Simulation summary

When the zirconium-zirconium pair (ZrHf–ZrHf) in hafnium(IV) oxide in Pca2$_1$ (charge -1, spin 1/2, about C1 symmetry, nucleus: Hf with 7 O at 2.05 to 2.21 Å, 3.4 Å from the atom with the most spin) is calculated with r2SCAN on HSE06 geometries (remark: the electron may be partly the host's own), the spin density integrated over the atom's Voronoi cell is 0.029 electrons.